DFT results

Compound & Space group & Case & Functional & Remark & Result \\
\hline
WC (tungsten carbide) & P$\bar{6}$m2, #187 & Cu impurity, rich limits set by the pure elements or spontaneous vacancies, ignoring other compounds & RPBE on r²SCAN geometries & the same calculation in r2SCAN missed its lab check & equilibrium activation energy Q for diffusion via W vacancies in the W-rich limit, measured from its lowest-energy site 8.65 eV; Q (V_C mechanism, equilibrium, W-rich, from the most stable site) 5.68 eV; Q (V_W mechanism, equilibrium, C-rich, from the most stable site) 8.24 eV; equilibrium activation energy Q for diffusion via C vacancies in the C-rich limit, measured from its lowest-energy site 6.90 eV \\
WSi$_{2}$ (tungsten disilicide) & I4/mmm, #139 & Ta impurity, rich limits set by the pure elements or spontaneous vacancies, ignoring other compounds & r2SCAN & this method missed its lab check; may not be converged with the cell's size; this route is in doubt & equilibrium activation energy Q for diffusion via W vacancies in the W-rich limit, measured from its lowest-energy site 10.43 eV; Q (V_W mechanism, equilibrium, Si-rich, from the most stable site) 9.49 eV \\
W2C & P-31m & dissolved Si, rich limits set by the pure elements or spontaneous vacancies, ignoring other compounds & RPBE on r²SCAN geometries & the same calculation in r2SCAN missed its lab check & equilibrium activation energy Q for diffusion via W vacancies in the W-rich limit, measured from its lowest-energy site 3.09 eV; Q (V_W mechanism, equilibrium, C-rich, from the most stable site) 3.03 eV \\